EAM (force field) run on Zr3Ti2Ag in P4/mmm, no. 123 finished: cell volume per atom = 20.3 Å^3/atom
GGA-PBEsol run on Sc2Au4ZnGa in R-3m, no. 166 (remark: without LO-TO splitting) finished: highest Γ-point phonon frequency = 225 1/cm